Simulation summary

At the r2SCAN on HSE06 geometries level, oxygen-site nitrogen paired with hydrogen in an interstitial position in monoclinic hafnium dioxide (charge -1, spin 1/2, on the O site with 3 Hf at a mean 2.08 Å, about C1 symmetry, nucleus: H with 1 N at 1.03 Å and 2 Hf at 2.39 to 2.48 Å, part of the defect, 2.39 Å from the atom with the most spin) (remark: this charge is never the stable one) shows an isotropic hyperfine constant a of the ¹H nucleus of 6.48 MHz, a T(¹H) (A∥ = A_iso + 2T) of 1.66 MHz and a spin density integrated over the atom's Voronoi cell of 0.010 electrons.

According to r2SCAN on HSE06 geometries, P on Si's site next to interstitial H in alpha-quartz SiO2 in P3221 (charge -1, spin 1/2, about C1 symmetry, nucleus: H with 1 P at 1.44 Å, part of the defect, 1.44 Å from the atom with the most spin) (remark: this charge is never the stable one) has an isotropic hyperfine constant a of the ¹H nucleus of 178 MHz, a T(¹H) (A∥ = A_iso + 2T) of 5.19 MHz and a spin density integrated over the atom's Voronoi cell of 0.128 electrons.